Calculated properties

Formula, Space group, Case, Functional, Remark, Result
MnSnSi2O6, "C2/c, monoclinic", -, r2SCAN+U, -, largest atomic moment 4.25 μB; magnetisation 0.00 T; lead of parallel spins over the best other order -2 meV per magnetic atom
Ba23Sr6CuO30, "P1, triclinic", -, PBE0, -, energy of formation -2.54 eV/atom
Ra2CdO3, Pnma, (011) surface, "HSE06, as a correction to r2SCAN+rVV10", about 1.0 eV less on a face of like energy, ionisation energy by HSE06 4.49 eV; electron affinity by HSE06 at the most stable face 1.53 eV
Sr3Bi2Cu2O8, "Ccc2, orthorhombic", -, GGA-PBEsol, -, share of the equilibrium shape on its main form of face 85 %; flatness of the equilibrium shape 10.86; elongation of the equilibrium shape 1.1
Rb6OCl4, "R-3c, rhombohedral", -, r²SCAN, -, bulk modulus 15 GPa
La2CuPd5S8, "Pmmm, orthorhombic", -, GGA-PBEsol, -, theoretical band gap 0.00 eV
Sc2Ir3Al9, Cmcm, (110) surface, r²SCAN, -, work function 4.54 eV
CuBTe, "Fm-3, cubic", -, r2SCAN+rVV10, -, volume 22.2 Å³/atom